DFT results

With r²SCAN, we obtain for a (001)-oriented orthorhombic Ni<sub>4</sub>CdB<sub>4</sub> surface (Pmmn) (remark: on (001), nearest to Cd) a r2SCAN E<sub>act</sub> for surface dissociation of H<sub>2</sub> (gas-phase initial state) of 1.48 eV, an E<sub>TS</sub>(H<sub>2</sub> dissociation, r²SCAN) of 1.48 eV and a r²SCAN co-adsorption energy of adjacent H<sub>2</sub> fragments of 0.36 eV.